Simulation summary

Task: estimate the PBEsol, with HSE06's band energies result for chalcopyrite copper gallium sulfide (carriers: electrons).
Answer: acoustic-phonon resistivity share ρac/ρ for electrons (nearest 5%) 0.0 % and HSE06 electron DOS effective mass 0.20 mₑ

Q: What does PBEsol, with HSE06's band energies give for RbInSe2 (rubidium indium diselenide) (space group I4/mcm, #140) (carriers: electrons)?
A: The acoustic-phonon resistivity share ρac/ρ for electrons (nearest 5%) is 0.0 % and the HSE06 electron DOS effective mass is 0.25 mₑ.